Computed values

Within r2SCAN+rVV10, monoclinic AlPSe (C2/m) is found to have a hole DOS effective mass of 1.6 mₑ, a valence band effective density of states Nv at room temperature of 5.3e+19 cm⁻³ and a valence-band separation Ev1 − Ev2 of 1.00 eV. Within r²SCAN, hexagonal Ti2NbAlB8 (P6/mmm) is found to have a ΔHf of -0.7 eV per atom. monoclinic La8FeRh2 (C2/m) was studied in r²SCAN, where its net spin moment equals 0.0 μB per atom. Within r2SCAN+U, trigonal CoGeTeO6 (P-31c) is found to have an incompressibility of 154 GPa. Within r2SCAN+rVV10, triclinic KBi2Cl7 (P-1) is found to have a n(K 3p) per atom summed over filled states of 6.0, a potassium 3p band centre (filled states only, valence band top at zero) of -11.41 eV, a n(Bi 6s) per atom summed over filled states of 2.0, a bismuth 6s band centre (filled states only, valence band top at zero) of -8.68 eV, a n(Bi 6p) per atom summed over filled states of 1.8 and a n(Cl 3p) per atom summed over filled states of 5.5. monoclinic CsLiSnAs2 (C2/m) was studied in HSE, where its theoretical energy gap equals 0.7 eV. orthorhombic Ca3PtN (Pnma) was studied in r²SCAN, where its bare Drude plasma energy equals 2.88 eV, its minimum unscreened plasma energy over polarizations equals 2.82 eV, its energy of the lowest plasmon mode equals 10.54 eV, its absorptance averaged over the solar spectrum in the opaque limit equals 63 %, its luminous transmittance of a 10 nm thick film equals 59 % and its spectral extent of optical hyperbolicity equals 0.00 eV. Within r²SCAN, Y3RuPd2 (P4/mmm) is found to have a Fermi-level density of states of 0.44 per eV per atom.